| Formula | Space group | Case | Method | Remark | Average band velocity magnitude at E$_{F}$ [10⁵ m/s] |
|---|---|---|---|---|---|
| AuSbSn | F-43m | - | N12 | - | 6.533 |
| Hf2RhNi | P4/mmm | - | MS-PBEl | doubtful | 4.120 |
| β-ZrSi | Cmcm | - | optB88-vdW | doubtful | 4.718 |
| BaAgCuZn | R3m | - | HSEsol | doubtful | 6.570 |
| LaZrPd$_{2}$ | P4/mmm | - | LDA | doubtful | 3.531 |
| Lu2PdAg | P4/mmm | - | r²SCAN | doubtful | 5.987 |
| hcp Ni | - | - | optB86b-vdW | doubtful | 1.928 |
| AuB | P4/nmm | in the IrB lattice | PBEsol | doubtful | 6.104 |
| BaSrLi | I4mm | - | PBEsol | doubtful | 2.570 |
| HfSi | Cmcm | - | PBEsol | doubtful | 5.345 |
| BaCu3 | R-3m | on the lattice of BaPt3 | r²SCAN | doubtful | 5.810 |
| Ca$_{2}$IrB | R3m | - | rSCAN | doubtful | 3.849 |
| hcp Cd | - | uniaxially strained by -2.25% along [11-20] | r²SCAN | doubtful | 14.70 |
| AgCu | P4/nmm | - | PBEsol | doubtful | 9.797 |
| Ca$_{3}$Mg | Pm-3m | - | PBEsol+D3(BJ) | doubtful | 2.938 |
| ScZr2Al | P4/mmm | - | rVV10 | doubtful | 2.205 |